Simulation summary

Task: estimate the DFT-HSE06 result for interstitial H near the interface of SiO2 on Si0.75Ge0.25(001) strained to Si (6.8 Å into the Si0.75Ge0.25 from interface 2, bonded to 1 Ge + 1 Si at charge +1, bonded to 1 Si at charge -1, Fermi level at the VBM of Si0.75Ge0.25, against H2 molecules) (remark: one site in one model; its depth differs with its charge; not checked against measurements).
Answer: E^f (q = -1) 2.06 eV

Task: estimate the optB88-vdW//rev-vdW-DF2 result for CHCOH* → CCOH* + H* on Cu(111) (remark: not checked against measurements).
Answer: energy of reaction with all species adsorbed separately 0.84 eV

Q: What does DFT-r2SCAN give for O-deficient, Co-doped monoclinic Hf0.5Zr0.5O2 (P21/c), 6.25% of cation sites holding Co and 3.12% of O sites empty for charge neutrality (stress-free, one quasi-random Hf15Zr15Co2O62 cell) (remark: not checked against measurements)?
A: The pseudocubic short-axis length is 5.141 Å, the intermediate pseudocubic lattice parameter is 5.183 Å and the longest pseudocubic lattice constant is 5.310 Å.

Q: What does DFT-r2SCAN give for an O vacancy with added H near the HfO2/Si(001) interface (0.3 Å into the amorphous HfO2 from interface 1, the upper (001) face of Si against HfO2) (remark: one site in one model; shallow levels aren't counted; the passivant doesn't stay bonded at the defect; includes a wider rearrangement of the stack; its depth differs with its charge)?
A: The energetically favored charge state with EF at the VBM of silicon is 3 e and the stable defect charge at the n-type limit of the Si gap (EF = E_CBM) is 1 e.

Q: What does r2SCAN+rVV10//rev-vdW-DF2 give for the reaction MoOF4(g) + 19/9 CH3CH(CH3)OH(g) → Mo(s) + 2 CH3C(CH3)O(g) + 1/3 CO2(g) + 4/9 H2O(g) + 4 HF(g) (remark: this method missed its lab check, putting depositions too far uphill)?
A: The electronic reaction energy ΔEr is 3.47 eV, the Gibbs free energy of reaction at 200 °C and 1 bar partial pressure of each gas is 0.64 eV, the Gibbs free energy of reaction at 300 °C and 1 bar partial pressure of each gas is 0.10 eV and the Gibbs free energy of reaction at 400 °C and 1 bar partial pressure of each gas is -0.44 eV.

Q: What does r2SCAN-D4//ωB97X-D3(BJ) give for gaseous IrOBr (name: bromooxoiridium) (remark: not checked against measurements; a ground state's spin is unsure)?
A: The EA_adiab is 2.61 eV and the VDE of the anion is 2.63 eV.

Task: estimate the transition-state theory on PBEsol with r2SCAN+rVV10's prefactor result for a lone germanium adatom on the graphene surface (remark: the same calculation in r2SCAN+rVV10 missed its lab check on barriers; only a scale, as the barrier is under 3 kT).
Answer: site-to-site jump frequency per path along the easiest direction at 25 °C 1.1e+11 s⁻¹, site-to-site jump frequency per path along the easiest direction at 100 °C 1.5e+11 s⁻¹, site-to-site jump frequency per path along the easiest direction at 250 °C 2.2e+11 s⁻¹ and site-to-site jump frequency per path along the easiest direction at 400 °C 2.7e+11 s⁻¹

Task: estimate the scalar-relativistic CCSD(T) result for the Ar–Ag pair (neutral atoms, isolated) (lowest electronic state found, head-on collision, by centre-of-mass energy) (remark: not checked against measurements).
Answer: closest-approach distance at 1000 eV 0.578 Å and closest-approach distance at 3000 eV 0.3925 Å